Compound	Space group	Theory	Result
CsY3Zr5N9	P3m1	r²SCAN+rVV10	shear modulus 106 GPa; Young's modulus 265 GPa
orthorhombic CsN$_{40}$Si$_{16}$Ta$_{14}$W$_2$	Amm2, No. 38	r²SCAN, from the elastic constants	longitudinal sound speed of a polycrystal 4.53 km/s; shear sound speed of a polycrystal 2.58 km/s; Debye temperature from the elastic constants 154 K
Fe9Ni16Ag2Hg	P4/mmm	r²SCAN	formation energy 0.33 eV/atom
orthorhombic La$_{12}$Ni$_{16}$Sb$_3$Sn$_{29}$Sr$_4$	Cmm2, No. 35	PBEsol	magnetic moment 0.00 μB/atom